scalar-relativistic r2SCAN run on pair of neutral Ag and Cs atoms in vacuum, lowest electronic state found, the interaction energy over the bare nuclei's repulsion (remark: not checked against measurements) finished: screening function Φ(R = 0.35 Å) = 0.0884, screening function Φ(R = 0.4 Å) = 0.0704, screening function Φ(R = 0.45 Å) = 0.0573, screening function Φ(R = 0.5 Å) = 0.0472, screening function Φ(R = 0.6 Å) = 0.0319, screening function Φ(R = 0.7 Å) = 0.0217
LAK + Boltzmann transport with a constant mean free path run on Mg2Rh5GeB2 [P4/mbm, tetragonal], r2SCAN structure (remark: the same calculation in r2SCAN missed its lab check) finished: Hall carrier concentration n_H at 295 K (from the magnitude of the mean R_H) = 0.586 ×10²² cm⁻³, 295 K Hall mobility per nm of MFP = 3.64 cm²/Vs
harmonic transition-state theory on optB88-vdW//rev-vdW-DF2 run on NH3* + O* reaction yielding NH2* + OH* on the Si-terminated (021) face of TiSi2 in the C49 structure (axis convention a < c < b) (remark: the same calculation in rev-vdW-DF2 missed its lab check on barriers) finished: common logarithm of the rate constant of the forward reaction in s⁻¹ per site, at 200 °C and unit coverages = 10.0, common logarithm of the rate constant of the forward reaction in s⁻¹ per site, at 300 °C and unit coverages = 10.4, common logarithm of the rate constant of the forward reaction in s⁻¹ per site, at 400 °C and unit coverages = 10.7, log10 of the backward rate constant in site⁻¹ s⁻¹ at 300 °C and unit coverages = 5.5
r2SCAN+rVV10//rev-vdW-DF2 run on surface reaction HCO_ads → CO_ads + H_ads on single-crystal Ru(10-15) (remark: the same calculation in rev-vdW-DF2 missed its lab check) finished: activation energy from the adsorbed reactant = 0.06 eV
PBEsol ΔSCF on r2SCAN+rVV10 geometries run on bare RuAl(110), Cl atom (in Cl3Hf; bonded to Hf, and to Ru of the surface) of reacted HfCl4 (split into Cl3Hf (on Al and Ru) and Cl (on Al and Ru)), coverage 1.00 per nm² (remark: its lab check passed, but had no case like this; other products may be lower) finished: Fermi-referenced Cl 2p3/2 XPS binding energy calibrated to a single measured peak = 198.99 eV
ωB97M-V//ωB97X-D3(BJ) run on the gas-phase dissociative ionization e⁻ + SnH3(vinyl) → SnH3 + C2H3⁺ + 2 e⁻ (remark: not checked against measurements) finished: thermodynamic energy threshold E_thr at 0 K = 11.67 eV
scalar-relativistic CCSD(T) run on pair of neutral V and Pb atoms in vacuum, lowest electronic state found, relative to the separate atoms (remark: not checked against measurements; lacks spin-orbit coupling, which matters here) finished: potential energy of interaction with the atoms 1.8 Å apart = 6.613 eV, potential energy of interaction with the atoms 2 Å apart = 1.986 eV, potential energy of interaction with the atoms 2.2 Å apart = 0.082 eV, potential energy of interaction with the atoms 2.4 Å apart = -1.116 eV
LAK on r2SCAN geometries run on amorphous 2:2:1 indium-gallium-zinc oxide, Ga atom (bonded to 4 O at 1.82 to 1.92 Å), defect-free, quenched sample 7 (remark: such values missed their lab check; a learned potential made the glass) finished: ⁷¹Ga QCC (C_Q) = -25.7 MHz
r2SCAN+rVV10 run on SiO2 in non-crystalline form, one CO2 molecule, at one cell's bottleneck, in a ring of 8 Si and 8 O atoms, centred 2.31 Å from the nearest atom of the undisturbed glass, closest contact C to O 2.62 Å (remark: a learned potential made the glass) finished: jump length across the barrier = 3.1 Å, largest net host-atom displacement for the hop across the barrier = 0.4 Å, activation energy for that single hop out of the shallower well (coarser computational settings) = 0.16 eV, E_m of that single hop from its lower-energy site (coarser settings) = 0.47 eV
PBEsol + non-self-consistent spin-orbit coupling on rescaled r2SCAN geometries run on Ru2Si [Pnma, orthorhombic], free-standing 0.99 nm thick (001) film, 16 atomic layers, both faces Si-terminated and cut 0.24 Å above the next Ru layer, 300 K, current along [010] (remark: not checked against measurements) finished: ballistic conductance per unit width at E − E_F = -0.2 eV = 9.55 G₀/nm, ballistic conductance per unit width at E − E_F = -0.1 eV = 9.91 G₀/nm, ballistic conductance per unit width at E − E_F = +0.1 eV = 8.43 G₀/nm, ballistic conductance per unit width at E − E_F = +0.2 eV = 9.41 G₀/nm
LAK on r2SCAN geometries run on amorphous gallium-zinc oxide (1:2 Ga:Zn), O atom (bonded to 1 Ga and 2 Zn; 2.84 Å from the defect) at an O vacancy holding one H (charge +1; as H on metal; the missing O was bonded to 2 Ga and 1 Zn; nearest metals Ga at 1.8 Å, Zn at 1.9 Å, Zn at 2.5 Å, Ga at 3.2 Å and Zn at 3.6 Å) (remark: such values missed their lab check; a learned potential made the glass; includes a lasting rearrangement of the glass) finished: ¹⁷O quadrupole coupling constant (C_Q) = 5.06 MHz
DFT (r2SCAN) run on amorphous gallium-zinc oxide (5:1 Ga:Zn), O atom (bonded to 3 Ga; 2.56 Å from the defect) at interstitial H (charge -1; as H on metal; nearest metals Ga at 1.7 Å, Ga at 2.0 Å, Ga at 2.2 Å, Ga at 2.7 Å and Ga at 2.9 Å) (remark: not checked against measurements; a learned potential made the glass; usually not the lowest form at this charge; without the cell's charged background, about 0.2 eV higher per unit of positive charge; with the core hole its sign may differ) finished: initial-state O 1s core-level binding energy shift relative to the O average in the defect-free film = -0.40 eV, ΔE_B(O 1s, initial state) with respect to the same site in the defect-free cell = -0.44 eV
DFT (r2SCAN) run on low-density amorphous InGaZnO4 (5.53 g/cm³), In atom (bonded to 5 O and 1 H; to 6 O without the defect; 2.15 Å from the defect) at an O vacancy holding two H (charge 0; as two H on metals; the missing O was bonded to 2 In, 1 Ga and 1 Zn; nearest metals Ga at 1.7 Å, Zn at 2.1 Å, In at 2.5 Å, In at 2.8 Å and Ga at 2.9 Å) (remark: not checked against measurements; a learned potential made the glass; with the core hole its sign may differ) finished: initial-state In 1s core-level binding energy shift relative to the In average in the defect-free film = 0.35 eV, ΔE_B(In 1s, initial state) with respect to the same site in the defect-free cell = 0.18 eV
ωB97M-V/SMD//B3LYP-D4 run on Si–O bond cleavage in Si(OH)3-OSiF3 (a cluster model of SiO2) by F⁻ in aqueous solution, 3 further explicit waters, etchant at 1 mol/L, associative path (remark: this method missed its lab check) finished: G(reactant complex) − G(separated reactants) at 25 °C = 8.2 kJ/mol, activation free energy from the separated reactants to the first transition state (Si–F bond formation) at 25 °C = 24.4 kJ/mol, Gibbs free energy of the intermediate (adduct) relative to the separated reactants at 25 °C = -2.4 kJ/mol, G_rel(TS2) at 25 °C (Si–O bond rupture, isolated reactants = 0) = 21.9 kJ/mol, Gibbs free energy of the product complex relative to the separated reactants at 25 °C = -9.7 kJ/mol
DFT (PBEsol) run on Nb_4 cluster on the clean TiN(100) surface, lowest form found, unreacted with the surface (remark: the same calculation in r2SCAN+rVV10 missed its lab check; a much lower form may have been missed) finished: −E_form per atom of the adsorbed cluster, relative to isolated adatoms (positive = stable) = 2.24 eV, energy required to detach a single atom from the cluster onto the bare surface as an isolated adatom = 3.95 eV, E/atom above the bulk metal = 1.49 eV, dissociation energy into adsorbed 2-atom and 2-atom clusters = 3.03 eV
HSE06 on r2SCAN geometries run on amorphous 4:2:3 indium-gallium-zinc oxide, O atom (bonded to 1 In and 2 Ga; 3.06 Å from the defect) at an O vacancy holding one H (charge +1; as H on metal; the missing O was bonded to 2 In and 1 Zn; nearest metals In at 2.0 Å, Zn at 2.1 Å, In at 2.1 Å, Ga at 3.5 Å and In at 3.5 Å) (remark: such values missed their lab check; a learned potential made the glass) finished: ¹⁷O quadrupole coupling constant (C_Q) = 5.74 MHz